PET-MAD-S 1.6+D3(BJ) (machine-learned potential) run on BiSb (R3m), (11-20) surface plane, 11.0 Å film finished: surface energy = 0.7 J/m²
DFT-PBEsol run on ZnGeHf2O6 (R3) finished: mean electronic relative permittivity = 5.687, long-wavelength refractive index (mean over directions) = 2.385, birefringence (extraordinary less ordinary index) = -0.062